Calculated properties

kesterite CuLi₂PS₄ by PET-OMAD-S+D3(BJ) (machine-learned potential) -> E_f -0.83 eV per atom